First-principles data

compound & symmetry & case & method & remark & result \\
\hline
adsorbate-free Ir(111) & - & C atom (bonded to H and 2 C, and to Ir of the surface; C-C 1.44 to 1.48 Å, C-surface Ir 2.23 Å) of intact adsorbed RuCp2, at a coverage of 0.98/nm² & RPBE ΔSCF on r2SCAN+rVV10 geometries & not checked against measurements; partly dissociated, with a bond stretched by over 18%; at best metastable, as a reacted form is lower & C 1s core-level shift relative to C bonded to H, 2 C and Ru in gas-phase RuCp2 (adsorbate-free surface's work function added) -0.45 eV \\
gaseous Co(EtCp)H & - & name: (ethylcyclopentadienyl)hydridocobalt & G0W0@ωB97X-D3(BJ)//ωB97X-D3(BJ) & not checked against measurements & BE of occupied level 7 (levels counted from the highest, degeneracies grouped) 10.0 eV; BE of occupied level 8 (levels counted from the highest, degeneracies grouped) 11.8 eV; BE of occupied level 9 (levels counted from the highest, degeneracies grouped) 12.2 eV; BE of occupied level 10 (levels counted from the highest, degeneracies grouped) 12.2 eV; BE of occupied level 11 (levels counted from the highest, degeneracies grouped) 12.2 eV; BE of occupied level 12 (levels counted from the highest, degeneracies grouped) 12.3 eV \\
gas-phase abstraction reaction of Cl atoms with RhH(PF3)4 to give Rh(PF3)4 and HCl & - & - & r2SCAN-D4//ωB97X-D3(BJ) & the same calculation in ωB97M-V missed its lab check on activation energies & enthalpic barrier at 298 K from infinitely separated reactants along the doublet reaction path -83.8 kJ mol⁻¹ \\
α-cristobalite SiO2(101) with 4.9 NH2 per nm² & - & Sn atom (in C6H18N3Sn; bonded to 3 N, and to N of the surface) of the adsorbed product of the step N-H* + Sn(NMe2)4 → N-Sn(NMe2)3* + HNMe2, coverage 0.61 per nm² & r2SCAN on r2SCAN+rVV10 geometries & one of several forms of this termination; the surface is metastable, as it has a lower form; the product may have lower forms & Sn Bader charge (ground state) 2.10 e; final-state partial charge on Sn from Bader analysis, including the charge of the core hole 2.31 e; gain in QTAIM electron population of the adsorbate due to the core hole (exaggerates the charge transfer) 0.20 \\
adsorbate-free GaAs(001) with the c(4×4)α structure & - & reaction H2S(g) → SH* + H* (dissociative adsorption; SH goes to the Ga atom and H to the As atom) at the two atoms of one dimer (bare Ga and bare As), for the centre dimer of a block in a cell of 1.28 nm² & RPBE//r2SCAN+rVV10 & not checked against measurements & ΔE_ads before reaction (negative if bound) -0.20 eV; reaction energy with the separated reactants as the zero of energy, to the product -0.27 eV \\
scandium–oxygen bond rupture by H2O2 in water, with the oxygen–oxygen bond preserved, for the Sc(OH)2(H2O)–OSi(OH)3 cluster representing scandium silicate & - & with 3 extra explicit water molecules and 1 M etchant, route where the new group first attaches to the metal & ωB97M-V/SMD//B3LYP-D4 & this method missed its lab check; the metal has fewer neighbors than in many solids, so may react far more easily than its film; the metal may hold too few waters; ωB97M-V's barriers on metals are below measured ones; forms with a further bridge, which can be much lower, were left out & gas-phase electronic term ΔE‡_gas of the Gibbs energy of activation at 25 °C -12.6 kJ mol⁻¹; implicit solvation contribution to the free energy barrier at 25 °C 60.3 kJ mol⁻¹; ZPE part of the Gibbs barrier (25 °C) -2.6 kJ mol⁻¹; thermal contribution to the activation enthalpy (excluding zero-point energy) at 25 °C -4.0 kJ mol⁻¹; entropy correction (-TΔS) to the Gibbs activation energy at 25 °C 8.3 kJ mol⁻¹ \\
Nb_Al in CoAl(110) (top surface layer, Al/Co-terminated) & - & - & r2SCAN+rVV10 on rescaled rev-vdW-DF2 geometries & the same calculation in rev-vdW-DF2 missed its lab check on pure metals; the slab may have a lower magnetic state & substitutional energy of Nb at the Al site (μ_Nb and μ_Al from the pure solids) 0.68 eV; seg. energy (ref. like site at depth 4.1 Å, negative favors this site) -0.49 eV \\
amorphous Ga-Zn-O with Ga:Zn = 1:1 & - & O atom (bonded to 2 Ga and 1 Zn; 3.18 Å from the defect) at an O vacancy holding two H (charge +2; as one H on metal and a hydroxyl; the missing O was bonded to 2 Ga and 1 Zn; nearest metals Ga at 1.8 Å, Zn at 2.2 Å, Ga at 2.9 Å, Zn at 3.1 Å and Ga at 3.2 Å) & r2SCAN & such values missed their lab check; a learned potential made the glass & ¹⁷O C_Q 5.47 MHz; quadrupolar asymmetry parameter η_Q 0.60 \\
NH2/NH-terminated β-Si3N4(0001) (6.0 and 6.0 nm⁻², respectively) & - & etch step (*N)2(*NH)Si(NH2) + HF(g) + HF(g) → (*N)2(*NH)SiF + HF(g) + NH3(g) (HF replacing NH2, with a second HF as the proton's relay), A = 1.50 nm² per surface cell & HSE06-D3(BJ)//r2SCAN+rVV10 & not checked against measurements; a proton is already shared or passed in the adsorbed state & total binding energy of the two co-adsorbed molecules before reaction (negative if bound) -1.53 eV \\
post-reactive complex for WH2(O)F2 + BH3 → WH3(O)F + BH2F (ligand exchange, gas phase) & - & spin multiplicity 1 & ωB97X-V & - & sum of Hirshfeld atomic charges Σq over the fragment from reactant 1 -0.04 e \\
amorphous Al2O3/amorphous In3GaZn2O8 heterostructure & - & Zn atom (bonded to 3 O at 1.84 to 2.02 Å; 3.5 Å from the defect's centre; 0.3 Å into the amorphous In3GaZn2O8 from the interface) at an In vacancy with added 2 H (charge -1; 2.0 Å into the amorphous In3GaZn2O8 from the interface) in a stack & r2SCAN ΔSCF on HSE06 geometries & atoms' shifts narrowly missed their lab check; one small model of the interface & ΔBE (Zn 2p, same atom, with defect minus without) -0.20 eV \\
Si-rich hydrogenated amorphous silicon nitride (a-SiN:H, 13 at.% H, Si52N56H16 supercell) & - & one HF molecule, energetically preferred site in one glass model, centered 2.32 Å from the nearest atom of the unperturbed network, closest approach H–N at 1.67 Å & r2SCAN+rVV10 & not checked against measurements; the glass is a bond-switching model; for the intact gas, which may also react with the glass & E_sol (vs. free gas, < 0 if bound) -0.73 eV; zero-point energy (ZPE) contribution to the energy of solution 0.06 eV \\
NiAl & Pm-3m & randomly placed P atoms on Al sites, 2.8 per 100 lattice sites, or 6% of the Al sites, atoms at rest, averaged over directions & PBEsol + Kubo-Greenwood & - & residual resistivity ρ_0 7.2 micro-ohm cm; ratio of residual resistivity ρ_0 to defect content 2.5 μΩ cm per % of sites \\
orthorhombic antimony(III) selenide & Pnma, No. 62 & Au_Sb center, Wyckoff position 4c, coordinated by 6 Se at an average distance of 2.95 Å & r2SCAN+rVV10 with HSE06 band edges & a charge may not be stable; a further charge may be stable & maximum stable charge state 4 e \\
pre-reaction complex of the gas-phase ligand exchange GaH(CH3)2 + AlH3 → GaH2(CH3) + AlH2(CH3) & - & spin multiplicity 1 & ωB97X-D3(BJ) & - & Al–C separation for the bond created by the reaction 3.83 Å; Mayer bond index of the Al-C bond that the reaction creates 0.00 \\
an N vacancy with added Cl near the interface of Si3N4 on the polar faces of Al0.25Ga0.75N & - & 1.4 Å into the Al0.25Ga0.75N from interface 1, the metal face, (0001), of Al0.25Ga0.75N against Si3N4 & HSE06 & one site in one model; not checked against measurements & energy required to remove the Cl atom to a free neutral atom at fixed defect charge +2 3.52 eV; Cl binding energy E_b (free-atom reference, E_F at the Al0.25Ga0.75N VBM, positive = bound) 2.77 eV; E_b vs. free Cl atom (E_F = E_v + E_g/2 in Al0.25Ga0.75N, > 0 if bound) 2.21 eV; chlorine binding energy referenced to the isolated atom in the n-type limit (Fermi energy at the CBM of Al0.25Ga0.75N, positive if favorable) -0.35 eV \\
amorphous In-Zn-O with In:Zn = 2:1 & - & In atom (with a share of the trapped electrons; neighbours O at 2.07, 2.16, 2.26, 2.37 and 2.39 Å; nearest metal In at 2.94 Å; 6.71 Å from the defect) at an O vacancy holding one H (charge -1; as H on metal; the missing O was bonded to 3 In and 1 Zn; nearest metals In at 1.8 Å, In at 2.3 Å, Zn at 2.7 Å, In at 3.7 Å and In at 3.8 Å) & HSE06 on r2SCAN geometries & such values missed their lab check, which had only other elements; a learned potential made the glass; it may ionize in a larger cell; metals trap two of the electrons, and in HSE06 such forms are almost never as stable as charge +1 & QCC C_Q for In-115 251 MHz; quadrupolar asymmetry parameter η_Q 0.56 \\
corundum (aluminium oxide) & - & Os_Al center, charge +2, spin 3/2, about C3 symmetry, nucleus: O with 3 Al at 1.90 to 2.07 Å and 1 Os at 1.91 Å, 1.91 Å from the atom with the most spin, mean of 3 alike & HSE06 & - & smallest-magnitude principal value of the ¹⁷O hyperfine tensor 5.87 MHz; ¹⁷O HFC principal value A_ii (second largest in magnitude) -6.33 MHz; ¹⁷O A-tensor eigenvalue of largest magnitude -12.6 MHz; A_iso^core(¹⁷O) 7.05 MHz \\
gas-phase TS for protolytic formation of BBrI2 from BBr2I and HI with release of HBr & - & singlet pathway & ωB97X-D3(BJ) & - & bond-forming H···Br distance 1.71 Å; Mayer bond order between the bond-forming H and Br atoms 0.44 \\
h-BN & P63/mmc & C on N's site next to a vacancy of B, at the measured lattice, charge -1, spin 1/2, about C1 symmetry, nucleus: C with 2 B at 1.56 to 1.69 Å and 1 N at 1.59 Å, part of the defect and with the most spin & PBEsol on HSE06 geometries & a lower, rearranged state exists & isotropic HFCC for ¹³C 47.0 MHz; dipolar ¹³C hyperfine coupling constant T (A∥ = a_iso + 2T) 49.5 MHz; spin density integrated over the atom's Voronoi cell 0.526 electrons \\
H-occupied O vacancy in amorphous In-Mg oxide with In:Mg = 5:1 & - & - & HISS & a learned potential made the glass; not checked against measurements & site-to-site standard deviation of the minimum single-hop barrier from metal-bound H to a hydroxyl, q = +1 0.14 eV \\
amorphous HfO2 bearing 6.7 fluorine atoms per square nanometer & - & C atom (bonded to 3 H and C; 0.6 Å above the adsorbate-free surface's top heavy atom; one of 2 alike) of intact adsorbed AlEt3, at a coverage of 0.84/nm² & r2SCAN ΔSCF on r2SCAN+rVV10 geometries & its lab check passed, but had no case like this; one small patch, and a learned potential made the glass; the surface is metastable, as it has a lower form & C 1s BE (vs. E_vac of the adsorbate-free surface, one-point calibration to experiment) 289.86 eV \\
amorphous Ga-Zn-O with Ga:Zn = 2:1 & - & Ga atom (bonded to 4 O; 2.63 Å from the defect) at interstitial H (charge +1; as a hydroxyl; nearest metals Ga at 2.2 Å, Ga at 2.4 Å, Ga at 2.6 Å, Ga at 3.1 Å and Zn at 3.3 Å) & HSE06 on r2SCAN geometries & such values missed their lab check; a learned potential made the glass; the sign means little, as η is near 1 & ⁷¹Ga QCC (C_Q) 23.1 MHz \\
HfSiO4 & I41/amd & Y on Hf's site next to a vacancy of O, charge 0, spin 1/2, about Cs symmetry, nucleus: Hf with 8 O at 2.09 to 2.27 Å, 3.64 Å from the atom with the most spin & HSE06 & this charge is never the stable one & spin density integrated over the atom's Voronoi cell 0.010 electrons; net s-electron spin within the atom's projector augmented-wave sphere 0.001 electrons; local p-channel spin population (PAW-sphere projection) 0.001 electrons; d contribution to the site's PAW-sphere spin magnetisation 0.007 electrons \\
SiC (carborundum) & P6_3mc, No. 186 & struck Si lattice atom, 4H, one of the inequivalent sites, 4 bonds to C, 192-atom cell, T = 0 K, recoil ~3° off [000-1], 68° off the vector to a bonded neighbor, impact parameter b = 0.2 Å for C lying 3.1 Å ahead & r2SCAN molecular dynamics & not checked against measurements; the damage lies in a narrow window, as a stronger kick left none & minimum recoil energy to leave any persistent lattice defect 41.0 eV; displacement threshold T_d for generating any Frenkel pair 84.8 eV \\
dissociation of adsorbed HCHO into HCO* and H* on Rh(111) bearing 1.3 hexafluoroacetylacetonate per nm² & - & 1.57 nm² cell, hfac: hexafluoroacetylacetonate & r2SCAN+rVV10//rev-vdW-DF2 & not checked against measurements; the slab's lower magnetic state isn't used & energy change of the surface reaction, each species adsorbed on its own -0.51 eV \\
the gas-phase oxidative addition Ru(CO)4 + GeH4 → RuH(GeH3)(CO)4 & - & - & ωB97X-D3(BJ) & - & charge on the ruthenium centre in the product by Hirshfeld partitioning 0.17 e \\
migration of Mg along a Σ3 [1-10](112) symmetric tilt grain boundary in fcc-Cu & - & - & r2SCAN & this method missed its lab check & energy barrier for migration along [1-10] of the pair formed by Mg on a Cu site and a Cu vacancy 0.56 eV; energy barrier for migration along [11-1] of the pair formed by Mg on a Cu site and a Cu vacancy 1.06 eV; magnesium interstitial or interstitialcy migration barrier in the [1-10] direction 0.72 eV; magnesium interstitial or interstitialcy migration barrier in the [11-1] direction 0.98 eV \\
γ-InSe (R3m) doped with Br on 3.12% of the Se sites (5.3×10²⁰ cm⁻³) & - & layered bulk crystal, neutral dopants repeated periodically, site touching 3 In in the upper half of its layer along z, lattice constants of the undoped crystal (r2SCAN+rVV10), site symmetry 3m, SOC excluded & LAK on r2SCAN+rVV10 geometries & the same calculation in HSE06 missed its lab check; another form is close in energy, and other methods may prefer it; the sampled k-points may miss some valleys & electron effective mass from the plasma frequency 0.366 m_e; unscreened Drude plasma energy 1.41 eV \\
Mg_Zn–V_O pair at the 180° domain wall lying in the (21-30) plane of wurtzite ZnO & - & IDB* domain wall, kink-to-kink distance 2½ cells, step carried by the kinks already present, charge 0, two-site defect at (0.333, 0.667, 0) and (-0.333, 0.333, 0) of the nonpolar parent unit cell, planar defect density of 1 per 89 Å² of wall & LDA on r2SCAN+rVV10 geometries & not checked against measurements & binding energy of the defect to the domain wall, positive for attraction 0.190 eV; magnitude of the energy change of the defect from one domain to the other 0.000 eV \\
loss of one I atom from adsorbed SiHI to the Si/Ti-terminated Ti5Si3(0001) surface, leaving SiH* and I* & - & - & harmonic transition-state theory on optB88-vdW//rev-vdW-DF2 & the same calculation in rev-vdW-DF2 missed its lab check on barriers; the program warned about an electronic state; the barrier may be far too high, as the top wasn't joined to the reactant; no saddle, as the path falls straight to the products & log₁₀ of the forward rate constant k_f (s⁻¹) at 200 °C 3.6; log₁₀ of the forward rate constant k_f (s⁻¹) at 300 °C 5.2; log₁₀ of the forward rate constant k_f (s⁻¹) at 400 °C 6.3; log10(k_rev/s⁻¹) at 300 °C, per site at unit coverages -3.9 \\
a shorted capacitor of polar (Pca21) Hf0.5Zr0.5O2 (001) between W(110) electrodes & - & 8 cation planes thick, ordered alloy, at -2% biaxial strain, bcc W strained to fit the film, abrupt single-domain model, polarization counted from cubic fluorite & PBEsol on r2SCAN+rVV10 geometries & the same calculation in r2SCAN+rVV10 missed its lab check; includes any change in the interface's bonding & change in electron Schottky barrier height on polarization reversal (P away from minus toward the electrode) -0.36 eV \\